DFT results

crystal & space group & case & method & remark & isotropic HFCC of titanium-47 [MHz] & dipolar hyperfine constant T for ⁴⁷Ti (A∥ = a_iso + 2T) [MHz] \\
\hline
rutile TiO2 & P42/mnm & Cr on Ti's site, charge -1, spin 3/2, about D2h symmetry, nucleus: Ti with 6 O at 1.89 to 2.00 Å, 2.91 Å from the atom with the most spin, mean of 2 alike & DD-PBE0 on HSE06 geometries & hardly checked against measurements for such a metal & -1.18 & -0.12 \\